Calculated properties

BaAuO2 (barium gold oxide) (space group R-3m, No. 166), (11-20) facet, 8.4 Å film / DFT-r2SCAN / workfunction 4.6 eV
AuIn intermetallic (space group P6_3/mmc, No. 194), (10-10) facet, 11.2 Å film / r²SCAN+SOC / workfunction 4.1 eV
ZrTa2Nb3 intermetallic (space group P4/mmm, No. 123), (110) facet, 7.0 Å film / AM05 / workfunction 4.0 eV
V5RhPt4 intermetallic (space group P4/mmm, No. 123), (110) facet, 3.8 Å film / DFT-r2SCAN / workfunction 4.7 eV